Calculated properties

1. Cl8Co2RbRh (R-3): r2SCAN+U+rVV10 energy above hull (E_hull) 71 meV/atom, ρ 3.44 g/cc